DFT results

Within r2SCAN, Ce$_{2}$MnN$_{3}$ [No. 71] is found to have a B$_{0}$ of 159 GPa.